GLLB-SC run on Zn4S3Te (Cm, monoclinic), at 6 GPa finished: effective mass of electrons = 0.20 m0
DFT (LDA) run on Mg2CdHg2Te5 (I-4m2, tetragonal), -3% biaxial strain in the (110) plane finished: effective mass of electrons = 0.06 m0
DFT-PBE run on Rb3Bi (Fm-3m, cubic), at 2 GPa finished: effective mass of electrons = 0.08 m0
DFT-r2SCAN run on SnGeSi2O8 (P1, triclinic), +1.5% uniaxial strain along [001] finished: effective mass of electrons = 0.70 m0
r2SCAN+D3(BJ) run on Ga2Al3As5 (I-4m2, tetragonal), +1.6% biaxial strain in the (001) plane, other dimensions held finished: effective mass of electrons = 0.12 m0
DFT-PBEsol run on B4 magnesium oxide, on the lattice of ZnO finished: effective mass of electrons = 0.34 m0
DFT (LDA) run on InAlZnO4 (R3m), +2% biaxial strain in the (0001) plane, other dimensions held finished: effective mass of electrons = 0.23 m0
r2SCAN+rVV10 run on Al3B5N8 (Amm2, orthorhombic) finished: effective mass of electrons = 0.52 m0